## monoclinic GaSnZr2 in #11
r2SCAN results
interband imaginary permittivity ε″ at 3 eV: 14
interband imaginary permittivity ε″ at 5 eV: 12

## MgGaAl2 in P4/mmm
r2SCAN results
bulk modulus K: 68 GPa

## monoclinic Bi4Zr7 in #12
r2SCAN results
Zr–Bi nearest-neighbor distance: 2.92 Å

## tetragonal Al3CuNi12 in #123
r2SCAN results
Ni–Cu nearest-neighbor distance: 2.48 Å
d_NN(Ni–Ni): 2.48 Å
Ni–Al nearest-neighbor distance: 2.49 Å

## GdThAs2 in R-3m
r2SCAN+rVV10 results
magnitude of the Th quadrupole coupling constant: 175 MHz
highest nuclear quadrupole resonance frequency of thorium: 52.5 MHz
EFG tensor eigenvalue V_zz for As: 0.38 ×10²¹ V/m²
asymmetry parameter of the electric field gradient at As: 0.03
magnitude of the As quadrupole coupling constant: 2.87 MHz
highest nuclear quadrupole resonance frequency of arsenic: 1.43 MHz

## ammineite (Cl2CuH6N2)
r2SCAN+rVV10 results
shear elastic modulus: 12.3 GPa
modulus of elasticity in tension: 31.7 GPa
Poisson's coefficient ν: 0.29
calculated density: 2.43 g/cm³
bulk modulus B: 25.0 GPa
universal anisotropy index A^U: 0.12
observed: Cl2CuH6N2 (phase not stated): density 2.32 g/cm³ (298 K)

## tetragonal PTeU in #139
r2SCAN results
reflectance (λ = 450 nm): 44 %
reflectance (λ = 550 nm): 41 %
reflectance (λ = 633 nm): 44 %
reflectance (λ = 650 nm): 45 %

## Ti3Cu2Au in P4mm
r2SCAN results
Ti 3d partial density of states at the Fermi level per eV per Ti atom: 0.96
Cu 3d partial density of states at the Fermi level per eV per Cu atom: 0.11
Au 5d partial density of states at the Fermi level per eV per Au atom: 0.071

## rhombohedral Cu2GaPtSc4 in #166
r2SCAN results
atomic volume: 17.6 Å^3/atom

## cubic O6RhSr2Y in #225
r2SCAN results
site-projected magnetic moment of Rh: 0.95 μB
site-projected magnetic moment of O: 0.12 μB

## orthorhombic KNbO6W in #46
HSE06 results
calculated smallest direct gap: 4.69 eV
calculated SOC-corrected band gap: 4.57 eV
calculated direct band gap with SOC: 4.59 eV

## monoclinic Ag3Br2F6Pb in #12
r2SCAN results
n(Ag 4d) per atom summed over filled states: 9.8
Ag 4d-band center vs. E_F (occupied states): -2.21 eV
n(Pb 6s) per atom summed over filled states: 0.9
Pb 6s-band center vs. E_F (occupied states): -8.25 eV
n(Pb 6p) per atom summed over filled states: 0.7
Pb 6p-band center vs. E_F (occupied states): -5.03 eV

## trigonal CsO6Se2Tl3 in #147
r2SCAN results
Pugh's ductility index (B/G): 4.16
longitudinal sound velocity v_L: 2.36 km s⁻¹
transverse speed of sound: 1.01 km s⁻¹
v_m: 1.14 km s⁻¹
Debye temp.: 122 K
theoretical minimum κ_L: 0.31 W/mK

## trigonal Au2BaCeSn2 in #164
r2SCAN results
E_form: -0.85 eV per atom

## monoclinic AuBr2ClK4 in #10
r2SCAN+rVV10 results
electron mass parallel to the b-axis: 0.32 m0
effective mass of electrons at an angle of 15° to [10−1]: 1.1 m0
effective mass of electrons at an angle of 15° to [101]: 3.4 m0

## Ba4As2O in I4mm
r2SCAN+rVV10 results
ΔE(VB1–VB2): 0.00 eV